{"compound": "BiCuSeO(100) surface", "space_group": "P4/nmm", "system": "4.0 Å thick layer", "method": "PBE+D3", "remark": "doubtful: it includes the strain energy of another functional's geometry", "surface energy σ [J m⁻²]": 0.68}
{"compound": "HfNbO4(001) surface", "space_group": "P21/c", "system": "5.3 Å thick layer", "method": "PBE", "average nearest-neighbor distance [Å]": 1.940, "vertical distance between the film's topmost and bottommost nuclei [Å]": 4.372, "minimum interatomic distance [Å]": 1.885}
{"compound": "Si3Ge2Sn", "space_group": "P3m1", "system": "neutral missing silicon atom (next to 1 Si and 3 Sn), 24-atom cell, μi = μi(pure element)", "method": "optB86b-vdW", "remark": "doubtful: it includes the strain energy of another functional's geometry", "E_f [eV]": 0.81}
{"compound": "zircon (ZrSiO4)", "system": "(110) surface plane, 4.7 Å thick layer", "method": "PBE0@PBE", "calculated bandgap energy [eV]": 6.67, "measured": "bulk ZrSiO4 (body-centred tetragonal, I41/amd): band gap 6.5 eV (approximate)"}